compound & case & theory & remark & mean length of the stretching bonds [Å] \\
\hline
bare Mo(110) & band of the symmetric C-H stretch of CH3 bonded to C (one mode per cell) at the reacting site after the step Pt(MeCp)Me3 → Pt(MeCp)Me2* + Me*, 1.1 nm² cell & rev-vdW-DF2 & other bonds also changed, which the equation doesn't show; the product may have lower forms & 1.108 \\
a-InGaZnO4 (6.9 OH/nm²) & band of the symmetric C-H stretch of CH3 bonded to Si (the lower in wavenumber of 2 such; one mode per cell) at the reacting site after the step O-H* + O-SiMe2(NMe2)* → (O)2SiMe2* + HNMe2 (earlier: SiMe2(NMe2)2 binds at O-H and loses NMe2 as HNMe2), in-plane cell area of 1.2 nm² & DFT-PBEsol & one small patch, and a learned potential made the glass; the product may have lower forms & 1.107 \\
uncovered (111) face of iridium & band of the C-H stretch of CH3 bonded to N (the higher in wavenumber of 2 such; 2 modes per cell) at the reacting site before the step SiMe3* → SiMe2* + Me* (earlier: SiMe3(NMe2) dissociates at its bond to NMe2), in-plane cell area of 1.0 nm² & DFT-PBEsol & - & 1.107 \\
β-Si3N4(0001) with 6.0 NH2/nm² and 6.0 NH/nm² & band of the Si-N stretch of NH2 bonded to Hf and Si (one mode per cell) at the reacting site after the step N-H* + Hf(NEtMe)4 → N-Hf(NEtMe)3* + HNEtMe, in-plane cell area of 1.5 nm² & rev-vdW-DF2 & the product may have lower forms & 1.770 \\